Simulation summary

BaCaCdAs2 (Cmc21), on the lattice of BaCaCdSb2; DFT-HSE06; computed bandgap: 0.81 eV
ZnHg₂Te₃ (I2₁2₁2₁); DFT-HSE06; electronic DOS in a window of about ±0.4 eV centered on the Fermi energy: 0.046 states/eV per atom